DFT results

With r2SCAN-D4//PBE0-D3(BJ), we obtain for the gas-phase reaction MgCp2(PH3) → MgCp2 + PH3 (remark: not checked against measurements; a ligand is only loosely held) a BDE at 298 K of 6.1 kJ mol⁻¹.